{"formula": "MnScTiO4", "sg": "Imma", "xc": "r2SCAN", "maximum local magnetic moment [Bohr magnetons]": 3.99, "magnetisation μ0M [T]": 0.00, "energetic preference for ferromagnetism over the lowest-lying alternative ordering [meV per magnetic atom]": -33}
{"formula": "Sc2Hf3Ir3Cu2Sn2Sb3(01-12) surface", "sg": "No. 156", "xc": "r2SCAN", "surface energy [J/m²]": 1.7}
{"formula": "titanium gold nitride (Ti2AuN)", "sg": "No. 129", "xc": "r2SCAN", "enthalpy of formation [eV per atom]": -1.2}
{"formula": "lanthanum bismuth magnesium oxide (La4Bi2MgO4)", "sg": "No. 64", "xc": "HSE06 with spin-orbit coupling", "theoretical energy gap [eV]": 0.2}